Simulation summary

scandium indium bismuth oxide (ScInBiO2) (No. 107), ε_biax = +2.4% in the (001) plane by hybrid DFT (HSE06) → near-Fermi-level density of states (DOS, window half-width ≈ 0.2 eV) 0.170 states/eV per atom, E_strained − E_unstrained 12.60 meV atom⁻¹, avg. in-plane stress (+ = tension) 4.360 GPa
intermetallic Ti5In (No. 123) by rev-vdW-DF2 → near-Fermi-level density of states (DOS, window half-width ≈ 0.2 eV) 1.395 states/eV per atom
Mg2Hf2AsP3 (No. 6), at 1.5 gigapascals by optB86b-vdW → calculated energy gap 0.0 eV
gallium niobium oxide (GaNbO4) (No. 18) by MS1 → E_f -2.4 eV atom⁻¹